## Li2CsICl2 (space group P2_1/m)
r²SCAN+rVV10 results
hole mass (along [10−1]): 1.9 m_e
hole mass (at 6° from [101]): 4.4 m_e
hole mass (along b): 8.0 m_e

## Cu3(SeO3)2I2 (space group C2/m)
r²SCAN+U+rVV10 results
Curie Weiss temperature: -356 K

## C14H14S2 (space group P2_1)
hybrid DFT (HSE06) results
calculated band gap: 4.56 eV

## MgAg2P2S6 (space group C2/c)
r²SCAN+rVV10 results
mean Bader basin volume (Ag): 21.2 Å³
mean Bader basin volume (Mg): 5.8 Å³
mean Bader basin volume (P): 11.2 Å³
mean Bader basin volume (S): 26.3 Å³